## tetragonal LiAuAl2S4 (I-4)
r2SCAN results
energy of formation: -1.12 eV/atom

## rhombohedral Mg2NBr (R3m)
r2SCAN results
energy of formation: -1.16 eV/atom

## trigonal CaCu2S2 (P-3m1)
PBEsol+D3 results
energy of formation: -1.04 eV/atom

## rhombohedral BaCaTe2 (R3m)
PBEsol results
energy of formation: -1.65 eV/atom

## orthorhombic LuGeNO2 (Imma)
LDA results
remark: doubtful: it includes the strain energy of another functional's geometry
energy of formation: -2.08 eV/atom

## Hf6W3Pd2Au (Cmmm)
SOGGA results
energy of formation: -0.33 eV/atom

## hexagonal ScMoC2 (P63/mmc)
SG4 results
energy of formation: -0.44 eV/atom

## trigonal GaAl3N3Sb (P3m1)
TM results
remark: doubtful: it includes the strain energy of another functional's geometry
energy of formation: -0.90 eV/atom